Simulation summary

Q: What does DD-RSH-CAM give for interstitial Ru in InAl3As4 [P-43m] (an ordered alloy) (remark: a lower state may be missing; this method missed its lab check on levels)?
A: The FWHM at 300 K of the luminescence from electron capture by a centre of charge +1 is 0.27 eV.

Q: What does DFT-HSE06 give for tungsten replacing indium ($\mathrm{W_{In}}$) in InAlP$_2$ [P$\bar{4}$m2, tetragonal]?
A: The emission linewidth at 300 K for hole capture by the 0 charge state is 0.27 eV.

Q: What does DD-RSH-CAM give for rhenium replacing scandium ($\mathrm{Re_{Sc}}$) in cubic Sc$_2$O$_3$ (on the 8a site with 6 O neighbours at a mean 2.12 Å)?
A: The FWHM at 300 K of the luminescence from electron capture by a centre of charge +2 is 0.76 eV.

Task: estimate the DD-RSH-CAM result for calcium replacing aluminum ($\mathrm{Ca_{Al}}$) in rhombohedral AlF$_3$ (remark: this method missed its lab check on levels).
Answer: FWHM at 300 K of the luminescence from electron capture by a centre of charge 0 1.15 eV

Task: estimate the DD-RSH-CAM result for tellurium replacing sulfur ($\mathrm{Te_{S}}$) in Zn$_4$SeS$_3$ [P$\bar{4}$3m, cubic] (an ordered alloy) (remark: a charge may not be stable; not converged with the cell's size).
Answer: FWHM at 300 K of the luminescence from electron capture by a centre of charge +1 0.38 eV

Q: What does DD-RSH-CAM give for platinum replacing gallium ($\mathrm{Pt_{Ga}}$) in Ga$_3$AlP$_4$ [P$\bar{4}$3m, cubic] (an ordered alloy)?
A: The FWHM at 300 K of the luminescence from electron capture by a centre of charge 0 is 0.26 eV.

Task: estimate the DFT-HSE06 result for an interstitial platinum atom ($\mathrm{Pt_{i}}$) in zinc blende CdS [F$\bar{4}$3m, cubic] (remark: a lower state may be missing; this method missed its lab check on levels).
Answer: FWHM at 300 K of the luminescence from electron capture by a centre of charge +1 0.37 eV

Task: estimate the DFT-HSE06 result for niobium replacing zinc ($\mathrm{Nb_{Zn}}$) in zinc blende ZnS.
Answer: FWHM at 300 K of the luminescence from electron capture by a centre of charge +2 0.35 eV